Relaxed structures from a DFT study of interstitial Be at the perfect screw dislocation in Si (Fd-3m)

They can include metastable forms and reference structures, such as a clean host or a free molecule. Learned potentials proposed many of the starting structures, and made any amorphous part.

The defect in the dipole's cell (BeSi576, charge +2), relaxed in r2SCAN:
577
Lattice="20.3435 -18.8596 1.9249 19.8426 18.8596 -1.9245 0 0 15.3992" pbc="T T T"
Si 28.887 9.817 -0.954
Si 13.283 8.965 -0.692
Si 26.654 9.077 -0.732
Si 13.276 6.609 -0.626
Si 15.503 9.77 -0.553
Si 24.411 13.011 -0.576
Si 17.76 5.875 -0.462
Si 24.432 5.93 -0.53
Si 19.971 9.039 -0.494
Si 22.192 9.845 -0.536
Si 15.505 12.127 -0.522
Si 22.189 12.204 -0.485
Si 19.978 6.682 -0.45
Si 17.723 12.93 -0.446
Si 17.787 3.521 -0.32
Si 17.705 15.285 -0.314
Si 19.914 16.103 -0.294
Si 13.568 -0.453 0.049
Si 15.732 0.363 -0.027
Si 39.064 0.384 0.007
Si 19.853 18.454 -0.046
Si 5.597 0.442 0.079
Si 24.652 -3.492 0.396
Si 13.502 -2.812 0.361
Si 28.809 0.503 0.419
Si 5.487 2.787 0.358
Si 34.551 3.46 0.368
Si 26.882 -2.689 0.544
Si 11.317 -3.701 0.645
Si 32.303 2.693 0.57
Si 7.718 3.511 0.608
Si 11.306 -6.02 0.72
Si 7.71 5.886 0.703
Si 29.148 -6.664 0.839
Si 29.998 6.678 0.871
Si 30.017 9.038 0.925
Si 9.053 -6.683 1.045
Si 9.925 6.653 1.05
Si 9.926 9.017 0.969
Si 31.361 -5.891 1.179
Si 27.749 6.006 1.179
Si 12.16 9.763 1.188
Si 25.542 9.852 1.24
Si 31.36 -3.509 1.287
Si 12.201 2.677 1.349
Si 27.722 3.684 1.286
Si 14.407 5.843 1.344
Si 25.544 12.217 1.3
Si 6.763 -2.663 1.377
Si 16.629 6.643 1.439
Si 23.318 6.709 1.407
Si 16.625 8.999 1.387
Si 23.315 9.067 1.372
Si 18.845 9.804 1.431
Si 14.381 12.912 1.39
Si 4.546 -3.485 1.499
Si 33.594 -2.798 1.53
Si 25.541 2.793 1.542
Si 14.422 3.485 1.493
Si 21.1 5.904 1.482
Si 18.84 12.16 1.473
Si 21.056 12.967 1.463
Si 10.284 -0.549 1.603
Si 18.912 2.735 1.637
Si 21.123 3.547 1.616
Si 21.031 15.321 1.604
Si 33.493 -0.453 1.853
Si 23.339 -0.382 1.916
Si 2.199 0.417 1.905
Si 12.402 0.354 1.884
Si 18.986 0.384 1.905
Si 25.508 0.435 1.851
Si 35.719 0.357 1.914
Si 16.779 -0.432 1.955
Si 6.676 -0.338 2.027
Si 19.161 -16.124 2.18
Si 21.371 -15.305 2.201
Si 21.279 -3.54 2.209
Si 16.83 -2.785 2.187
Si 21.349 -12.95 2.334
Si 19.088 -6.701 2.34
Si 14.618 -3.589 2.291
Si 23.49 -2.723 2.258
Si 35.655 2.697 2.266
Si 4.362 3.576 2.284
Si 16.881 -12.227 2.373
Si 23.567 -12.146 2.409
Si 16.872 -9.865 2.425
Si 23.567 -9.787 2.441
Si 19.096 -9.06 2.383
Si 14.631 -5.944 2.422
Si 21.307 -5.895 2.35
Si 14.65 -13.031 2.468
Si 25.792 -6.625 2.515
Si 10.153 -2.772 2.512
Si 12.412 -9.091 2.625
Si 25.787 -8.981 2.579
Si 12.415 -6.741 2.631
Si 28.043 -3.492 2.589
Si 31.142 3.516 2.602
Si 28.029 -5.861 2.705
Si 8.813 2.869 2.655
Si 31.148 5.874 2.719
Si 28.771 0.55 2.917
Si 8.71 0.563 2.931
Si 28.889 9.834 2.905
Si 7.933 -5.865 3.036
Si 11.057 5.849 3.042
Si 32.509 -6.744 3.102
Si 28.9 2.865 3.109
Si 26.658 9.079 3.145
Si 7.945 -3.496 3.155
Si 30.248 -2.769 3.234
Si 11.059 3.483 3.183
Si 13.281 6.633 3.229
Si 26.651 6.722 3.163
Si 13.278 8.995 3.161
Si 24.43 5.935 3.331
Si 15.503 9.778 3.296
Si 22.189 9.838 3.312
Si 15.5 12.134 3.325
Si 24.408 13 3.263
Si 34.719 -3.592 3.448
Si 17.754 5.867 3.386
Si 19.972 6.676 3.396
Si 19.969 9.032 3.353
Si 22.187 12.196 3.361
Si 17.718 12.937 3.405
Si 3.396 -2.718 3.48
Si 15.562 2.698 3.474
Si 17.777 3.511 3.526
Si 24.439 3.581 3.466
Si 17.7 15.293 3.539
Si 36.931 -2.789 3.551
Si 22.233 2.768 3.566
Si 19.909 16.106 3.561
Si 3.243 -0.378 3.82
Si 36.885 -0.437 3.791
Si 26.735 -0.349 3.75
Si 15.603 0.355 3.831
Si 22.29 0.418 3.83
Si 39.088 0.384 3.834
Si 19.837 18.456 3.83
Si 13.378 -0.459 3.931
Si 20.1 -0.403 3.856
Si 5.407 0.438 3.897
Si 32.487 0.366 3.876
Si 22.496 -16.093 4.101
Si 18.031 -15.344 4.134
Si 17.951 -3.569 4.127
Si 20.162 -2.755 4.105
Si 24.633 -3.49 4.245
Si 13.489 -2.803 4.21
Si 30.383 -0.561 4.176
Si 5.473 2.796 4.21
Si 18.007 -12.988 4.279
Si 24.688 -12.93 4.336
Si 20.228 -12.18 4.268
Si 20.22 -9.822 4.31
Si 15.755 -6.725 4.334
Si 22.437 -6.659 4.3
Si 17.973 -5.924 4.259
Si 34.523 3.491 4.252
Si 13.54 -12.239 4.442
Si 15.758 -9.083 4.367
Si 22.443 -9.018 4.352
Si 24.659 -5.852 4.397
Si 26.852 -2.674 4.37
Si 32.304 2.688 4.409
Si 26.91 -12.148 4.507
Si 13.539 -9.885 4.503
Si 26.911 -9.794 4.519
Si 11.257 -3.525 4.459
Si 7.658 3.686 4.495
Si 11.265 -5.9 4.556
Si 7.669 6.004 4.569
Si 29.149 -6.687 4.692
Si 30.01 6.666 4.706
Si 29.14 -9.045 4.766
Si 9.93 9.023 4.82
Si 30.016 9.027 4.772
Si 9.049 -6.663 4.903
Si 9.921 6.666 4.895
Si 31.401 -6.027 5.017
Si 27.795 5.895 5.039
Si 31.417 -3.708 5.091
Si 27.797 3.522 5.141
Si 12.16 9.768 5.065
Si 25.527 9.876 5.089
Si 6.773 -2.695 5.197
Si 12.212 2.648 5.227
Si 14.406 5.832 5.192
Si 16.626 8.997 5.234
Si 23.309 9.07 5.224
Si 25.53 12.229 5.154
Si 14.385 12.907 5.248
Si 4.552 -3.502 5.337
Si 14.43 3.469 5.347
Si 21.091 5.908 5.332
Si 16.628 6.638 5.288
Si 23.308 6.713 5.259
Si 18.848 9.803 5.278
Si 18.844 12.16 5.318
Si 21.063 12.971 5.309
Si 33.599 -2.815 5.375
Si 25.569 2.788 5.387
Si 21.043 15.328 5.448
Si 8.69 0.533 5.452
Si 18.901 2.736 5.485
Si 21.11 3.553 5.467
Si 33.669 -0.457 5.693
Si 6.572 -0.371 5.731
Si 18.966 0.384 5.731
Si 25.657 0.444 5.68
Si 16.777 -0.434 5.758
Si 23.442 -0.375 5.767
Si 2.199 0.415 5.804
Si 35.833 0.36 5.768
Si 12.299 0.324 5.878
Si 19.165 -16.126 6.023
Si 21.376 -15.314 6.045
Si 16.824 -2.785 6.028
Si 14.613 -3.593 6.136
Si 21.286 -3.531 6.064
Si 23.5 -2.717 6.116
Si 35.682 2.7 6.104
Si 4.358 3.575 6.139
Si 21.354 -12.957 6.182
Si 16.885 -12.21 6.228
Si 19.1 -9.051 6.236
Si 19.092 -6.694 6.193
Si 21.312 -5.888 6.203
Si 14.664 -13.012 6.329
Si 23.573 -12.155 6.258
Si 16.879 -9.853 6.278
Si 23.565 -9.798 6.29
Si 14.631 -5.948 6.263
Si 12.407 -9.087 6.448
Si 25.792 -9.016 6.422
Si 12.407 -6.729 6.434
Si 25.785 -6.655 6.358
Si 28.009 -3.508 6.407
Si 8.821 2.755 6.362
Si 31.12 3.488 6.443
Si 28.01 -5.873 6.546
Si 10.163 -2.882 6.505
Si 31.136 5.857 6.562
Si 30.368 -0.59 6.679
Si 28.887 9.822 6.749
Si 10.265 -0.577 6.782
Si 7.916 -5.859 6.895
Si 30.258 -2.898 6.931
Si 11.04 5.845 6.885
Si 32.509 -6.74 6.997
Si 7.915 -3.494 7.034
Si 11.028 3.477 7.006
Si 26.645 6.732 6.963
Si 13.284 8.964 7.009
Si 26.653 9.081 6.968
Si 28.912 2.761 7.073
Si 13.277 6.608 7.075
Si 15.504 9.767 7.145
Si 24.411 13.011 7.124
Si 17.76 5.876 7.238
Si 24.432 5.932 7.171
Si 19.971 9.04 7.206
Si 22.191 9.847 7.164
Si 15.508 12.123 7.173
Si 22.188 12.205 7.214
Si 34.716 -3.599 7.296
Si 3.416 -2.719 7.322
Si 15.578 2.706 7.334
Si 24.443 3.577 7.305
Si 19.977 6.683 7.251
Si 17.724 12.928 7.252
Si 36.925 -2.789 7.408
Si 22.233 2.768 7.405
Si 17.787 3.522 7.382
Si 17.707 15.283 7.382
Si 19.916 16.102 7.405
Si 32.401 0.319 7.565
Si 22.275 0.416 7.642
Si 13.569 -0.452 7.749
Si 3.374 -0.376 7.679
Si 20.073 -0.403 7.688
Si 26.655 -0.375 7.707
Si 36.881 -0.44 7.678
Si 15.734 0.364 7.673
Si 39.067 0.385 7.707
Si 19.856 18.455 7.654
Si 5.597 0.442 7.779
Si 22.49 -16.091 7.96
Si 18.046 -15.338 7.982
Si 17.941 -3.564 7.974
Si 20.152 -2.753 7.952
Si 28.773 0.535 7.965
Si 18.016 -12.984 8.125
Si 20.233 -12.179 8.114
Si 22.437 -6.663 8.149
Si 17.965 -5.921 8.109
Si 24.641 -3.506 8.095
Si 13.503 -2.811 8.061
Si 5.486 2.787 8.058
Si 34.531 3.472 8.082
Si 24.689 -12.929 8.195
Si 20.224 -9.822 8.158
Si 15.753 -9.08 8.218
Si 22.444 -9.02 8.2
Si 15.746 -6.723 8.186
Si 24.659 -5.864 8.242
Si 26.86 -2.699 8.235
Si 32.316 2.645 8.205
Si 13.526 -12.227 8.291
Si 11.318 -3.7 8.345
Si 7.717 3.511 8.308
Si 26.904 -12.13 8.405
Si 13.525 -9.863 8.351
Si 26.908 -9.78 8.396
Si 11.306 -6.019 8.42
Si 7.709 5.886 8.404
Si 29.146 -6.677 8.536
Si 29.143 -9.039 8.617
Si 30.013 6.676 8.55
Si 30.022 9.035 8.623
Si 9.053 -6.68 8.746
Si 9.925 9.016 8.67
Si 9.924 6.652 8.751
Si 31.366 -5.923 8.876
Si 27.748 3.69 8.941
Si 27.762 6.009 8.87
Si 12.161 9.758 8.892
Si 25.541 9.855 8.939
Si 31.367 -3.558 8.957
Si 12.201 2.678 9.05
Si 14.407 5.844 9.045
Si 25.543 12.219 9.001
Si 6.764 -2.663 9.078
Si 16.629 6.644 9.139
Si 23.316 6.712 9.105
Si 16.625 9 9.088
Si 23.315 9.07 9.072
Si 18.845 9.804 9.131
Si 14.385 12.9 9.087
Si 4.546 -3.485 9.2
Si 33.59 -2.815 9.221
Si 25.565 2.797 9.23
Si 14.421 3.486 9.194
Si 21.099 5.905 9.182
Si 18.84 12.16 9.173
Si 21.056 12.967 9.163
Si 10.284 -0.549 9.303
Si 18.913 2.736 9.339
Si 21.124 3.549 9.319
Si 21.031 15.321 9.304
Si 33.491 -0.469 9.498
Si 25.495 0.438 9.542
Si 23.332 -0.38 9.618
Si 2.2 0.417 9.605
Si 12.403 0.354 9.584
Si 18.985 0.386 9.61
Si 35.711 0.353 9.605
Si 16.779 -0.43 9.658
Si 6.676 -0.338 9.727
Si 19.166 -16.123 9.877
Si 21.374 -15.305 9.9
Si 21.278 -3.539 9.909
Si 16.831 -2.784 9.888
Si 35.672 2.698 9.948
Si 21.349 -12.95 10.034
Si 19.089 -6.699 10.04
Si 14.619 -3.587 9.992
Si 23.488 -2.722 9.955
Si 4.363 3.576 9.984
Si 16.885 -12.219 10.073
Si 23.567 -12.147 10.109
Si 16.877 -9.86 10.125
Si 23.566 -9.789 10.141
Si 19.098 -9.056 10.083
Si 14.632 -5.942 10.122
Si 21.308 -5.894 10.05
Si 14.662 -13.024 10.163
Si 25.79 -6.629 10.212
Si 10.154 -2.772 10.213
Si 31.161 3.489 10.24
Si 12.414 -9.088 10.324
Si 25.785 -8.985 10.278
Si 12.417 -6.739 10.331
Si 28.036 -3.502 10.272
Si 28.026 -5.869 10.399
Si 8.812 2.869 10.354
Si 31.156 5.852 10.396
Si 28.795 0.559 10.468
Si 8.71 0.563 10.631
Si 28.892 9.829 10.603
Si 7.934 -5.865 10.737
Si 11.057 5.849 10.742
Si 32.511 -6.751 10.807
Si 28.921 2.859 10.763
Si 26.654 6.725 10.849
Si 26.66 9.082 10.843
Si 7.946 -3.495 10.856
Si 30.254 -2.806 10.887
Si 11.059 3.483 10.884
Si 13.281 6.633 10.931
Si 13.277 8.996 10.866
Si 24.434 5.939 11.026
Si 15.503 9.778 10.998
Si 22.189 9.839 11.012
Si 15.5 12.134 11.028
Si 24.407 13 10.964
Si 34.724 -3.607 11.132
Si 17.753 5.868 11.086
Si 19.972 6.677 11.097
Si 19.968 9.034 11.053
Si 22.187 12.197 11.062
Si 17.718 12.937 11.105
Si 36.931 -2.794 11.246
Si 3.396 -2.718 11.18
Si 15.561 2.698 11.174
Si 17.776 3.511 11.227
Si 24.453 3.584 11.151
Si 17.698 15.293 11.238
Si 22.245 2.769 11.264
Si 19.908 16.106 11.261
Si 26.774 -0.339 11.403
Si 3.243 -0.377 11.521
Si 36.885 -0.441 11.477
Si 32.501 0.348 11.532
Si 15.602 0.355 11.532
Si 22.297 0.419 11.536
Si 39.088 0.383 11.532
Si 19.835 18.457 11.529
Si 13.377 -0.459 11.632
Si 20.105 -0.401 11.562
Si 5.407 0.437 11.598
Si 30.383 -0.585 11.728
Si 22.498 -16.092 11.801
Si 18.042 -15.344 11.833
Si 17.952 -3.567 11.827
Si 20.164 -2.753 11.806
Si 24.64 -3.484 11.939
Si 13.489 -2.803 11.91
Si 5.473 2.797 11.91
Si 34.545 3.491 11.93
Si 18.01 -12.987 11.977
Si 24.689 -12.929 12.036
Si 20.23 -12.179 11.968
Si 20.223 -9.82 12.01
Si 15.756 -6.724 12.034
Si 22.441 -6.655 11.999
Si 17.974 -5.923 11.959
Si 32.333 2.679 12.049
Si 13.542 -12.239 12.133
Si 15.759 -9.082 12.066
Si 22.445 -9.015 12.052
Si 24.664 -5.847 12.094
Si 26.86 -2.663 12.053
Si 26.911 -12.147 12.208
Si 13.54 -9.886 12.201
Si 26.911 -9.792 12.219
Si 11.257 -3.525 12.159
Si 7.658 3.686 12.195
Si 11.266 -5.9 12.256
Si 7.67 6.006 12.269
Si 29.149 -6.683 12.389
Si 30.016 6.651 12.387
Si 29.14 -9.043 12.466
Si 9.93 9.027 12.521
Si 30.021 9.018 12.469
Si 9.05 -6.666 12.604
Si 9.921 6.668 12.596
Si 31.399 -6.021 12.718
Si 27.796 5.905 12.728
Si 31.412 -3.697 12.779
Si 27.812 3.531 12.784
Si 12.158 9.777 12.768
Si 25.528 9.873 12.788
Si 6.772 -2.695 12.898
Si 12.211 2.648 12.927
Si 14.406 5.831 12.892
Si 16.625 8.998 12.936
Si 23.31 9.069 12.924
Si 25.53 12.228 12.854
Si 4.552 -3.502 13.037
Si 14.43 3.468 13.047
Si 21.093 5.908 13.03
Si 16.628 6.639 12.989
Si 23.31 6.711 12.956
Si 18.847 9.803 12.979
Si 18.844 12.161 13.019
Si 14.384 12.91 12.951
Si 21.063 12.971 13.01
Si 33.608 -2.84 13.061
Si 25.582 2.799 13.077
Si 21.042 15.328 13.149
Si 8.69 0.533 13.152
Si 18.904 2.736 13.184
Si 21.114 3.552 13.163
Si 33.676 -0.488 13.344
Si 25.706 0.455 13.35
Si 6.572 -0.371 13.432
Si 18.967 0.384 13.432
Si 16.777 -0.435 13.458
Si 23.476 -0.368 13.464
Si 35.835 0.347 13.459
Si 2.198 0.415 13.505
Si 12.298 0.323 13.578
Si 19.171 -16.126 13.722
Si 21.381 -15.312 13.747
Si 16.824 -2.785 13.728
Si 14.613 -3.594 13.836
Si 21.294 -3.526 13.763
Si 23.512 -2.712 13.813
Si 35.687 2.687 13.784
Si 4.359 3.576 13.84
Si 21.356 -12.955 13.882
Si 16.887 -12.21 13.926
Si 19.102 -9.049 13.935
Si 19.095 -6.691 13.893
Si 21.316 -5.883 13.902
Si 14.664 -13.013 14.021
Si 23.575 -12.151 13.959
Si 16.88 -9.852 13.977
Si 23.569 -9.792 13.99
Si 14.631 -5.949 13.962
Si 12.408 -9.089 14.145
Si 25.797 -9.008 14.123
Si 12.407 -6.731 14.134
Si 25.792 -6.642 14.057
Si 28.012 -3.484 14.097
Si 8.821 2.755 14.062
Si 31.167 3.499 14.079
Si 28.021 -5.858 14.245
Si 10.162 -2.883 14.205
Si 30.33 -0.571 14.228
Si 31.118 5.877 14.278
Si 10.264 -0.577 14.482
Si 7.916 -5.861 14.594
Si 30.267 -2.875 14.633
Si 11.04 5.845 14.584
Si 32.504 -6.726 14.703
Si 7.915 -3.495 14.734
Si 11.028 3.477 14.706
Si 26.646 6.726 14.661
Si 28.826 2.801 14.774
Si 34.714 -3.595 15
Si 3.415 -2.719 15.022
Be 30.623 1.484 15.009
Si 15.578 2.705 15.032
Si 24.448 3.575 15
Si 36.924 -2.79 15.109
Si 22.236 2.768 15.101
Si 32.47 0.247 15.255
Si 22.29 0.415 15.335
Si 3.373 -0.375 15.379
Si 20.082 -0.403 15.385
Si 26.677 -0.358 15.402
Si 36.876 -0.441 15.38
Si 22.491 -16.09 15.662
Si 18.05 -15.341 15.681
Si 17.942 -3.565 15.673
Si 20.155 -2.754 15.651
Si 18.015 -12.986 15.824
Si 20.234 -12.178 15.814
Si 22.443 -6.656 15.849
Si 17.965 -5.923 15.808
Si 24.691 -12.927 15.896
Si 20.226 -9.82 15.858
Si 15.75 -9.086 15.917
Si 22.448 -9.015 15.9
Si 15.744 -6.726 15.885
Si 24.668 -5.854 15.943
Si 13.525 -12.239 15.987
Si 26.906 -12.126 16.105
Si 13.518 -9.869 16.051
Si 26.91 -9.774 16.096
Si 29.146 -9.03 16.317
